At the ωB97X-D3(BJ) level, gaseous Mg(OH)(acac) (name: (acetylacetonato)(hydroxo)magnesium) shows a Hirshfeld charge on the Mg atom of 0.66 e, a Hirshfeld charge on the hydroxo ligand of -0.41 e and a Hirshfeld charge on the acetylacetonato ligand of -0.26 e.
At the ωB97X-D3(BJ) level, gaseous MgH(NEt2) (name: (diethylamido)hydridomagnesium) shows a Hirshfeld charge on the Mg atom of 0.53 e, a Hirshfeld charge on the lone H on the central Mg of -0.25 e and a Hirshfeld charge on the diethylamido ligand of -0.27 e.